Crystal & Case & Method & Remark & Ground-state QTAIM charge of C [e] & Spread of the C 1s initial-state shifts across like atoms (highest minus lowest) [eV] \\
\hline
α-cristobalite SiO2(101) with 4.9 single silanols per nm² & C atom (in C4H11N2Sb; bonded to 3 H and N; C-N 1.47 Å; one of 2 alike) of the adsorbed product of the step O-Sb(NMe2)2* + H → O-Sb(NMe2)(NMeCH2)* + H2 (earlier: Sb(NMe2)3 binds at O-H and loses NMe2 as HNMe2), coverage 0.61 per nm² & r²SCAN on r²SCAN+rVV10 geometries & the product may have lower forms & 0.32 & 0.07 \\